h-boron nitride [P63/mmc, #194], boron–aluminum defect pair (B_N–Al_B), at the measured lattice, charge +1, spin 1/2, about Cs symmetry, nucleus: N with 3 B at 1.45 Å, 3.13 Å from the atom with the most spin
functional: PBEsol on HSE06 geometries
isotropic part of the nitrogen-14 hyperfine tensor: 2.22 MHz
axial part b of the ¹⁴N hyperfine interaction (A∥ = a_iso + 2b): 0.90 MHz
C_Q(¹⁴N): 0.34 MHz
net spin within the atom's Voronoi cell: 0.017 electrons

aluminium nitride, hydrogen–zirconium defect pair (H_i–Zr_Al), charge -1, spin 1/2, about Cs symmetry, nucleus: N with 3 Al at 1.81 to 1.90 Å and 1 Zr at 2.09 Å, 2.09 Å from the atom with the most spin, mean of 2 alike
functional: PBEsol on HSE06 geometries
isotropic part of the nitrogen-14 hyperfine tensor: 4.79 MHz
axial part b of the ¹⁴N hyperfine interaction (A∥ = a_iso + 2b): 1.50 MHz
C_Q(¹⁴N): -0.78 MHz
net spin within the atom's Voronoi cell: 0.042 electrons

HfZrO4 [Pc], N on O's site next to N on O's site, polar orthorhombic phase, Hf and Zr in alternate (001) planes, charge -1, spin 1/2, on the O site with 2 Hf and 1 Zr at a mean 2.11 Å and the O site with 2 Hf and 2 Zr at a mean 2.19 Å, about C1 symmetry, nucleus: N with 2 Hf at 2.10 to 2.17 Å and 1 Zr at 2.21 Å, part of the defect and with the most spin
functional: r²SCAN on HSE06 geometries
remark: this charge is never the stable one; in a test radical the isotropic part was over 25% off the all-electron value
isotropic part of the nitrogen-14 hyperfine tensor: 42.3 MHz
axial part b of the ¹⁴N hyperfine interaction (A∥ = a_iso + 2b): 35.9 MHz

gallium mononitride, indium–boron defect pair (In_Ga–B_Ga), charge +1, spin 1/2, about C1 symmetry, nucleus: N with 4 Ga at 1.95 Å, 2.98 Å from the atom with the most spin
functional: PBEsol on HSE06 geometries
isotropic part of the nitrogen-14 hyperfine tensor: 3.14 MHz
axial part b of the ¹⁴N hyperfine interaction (A∥ = a_iso + 2b): 3.03 MHz
C_Q(¹⁴N): 0.30 MHz
net spin within the atom's Voronoi cell: 0.057 electrons